Simulation summary

compound; system; theory; bond length C-Si (the shortest at the defect, 64-site cell, one k-point) [Å]; net spin moment [μB]
c-Si; (Ge_Si–C_i) defect complex, Cs-symmetric defect, net charge +1; DFT-r2SCAN; 1.768; 1